We ran PBEsol on O interstitial at the 1/2⟨111⟩ 71° mixed dislocation in Ta (space group No. 229) (dislocation with b = 1/2⟨111⟩ lying along ⟨111⟩ in the (110) slip plane, defect–image distance 8.5 Å along the line) and found that its nearest-neighbor distance of O at the dislocation core is 2.12 Å, its Löwdin charge on O at the dislocation core is -0.50 e, its lowest-energy site to core center distance is 2.8 Å and its Voronoi excess volume of its most favourable core site before segregation is 2.8 %. When interstitial O at the As core of the Lomer edge dislocation in GaAs (space group F-43m) (Burgers vector 1/2⟨110⟩, line along ⟨110⟩, glide plane (001), core structure: 5/7 ring, one defect per 16.0 Å of line) is calculated with r2SCAN (remark: the crystal between the cell's cores is strongly sheared), the distance between oxygen and its closest atom in the bulk, charge 0 is 1.75 Å, the Löwdin atomic charge on O in the bulk (q = 0) is -0.73 e and the defect-induced volume change upon relaxation in the bulk, charge 0 is 13.2 Å3. We ran r2SCAN on O on As's site at the Al core of the 30° Shockley partial in AlAs (space group F-43m) (Burgers vector 1/6⟨112⟩, line along ⟨110⟩, glide plane (111), core structure: glide set, with its core atoms paired along the line, one defect per 16.1 Å of line) and found that its distance between oxygen and its closest atom in the bulk, charge +1 is 1.93 Å and its Löwdin atomic charge on O in the bulk (q = +1) is -0.80 e.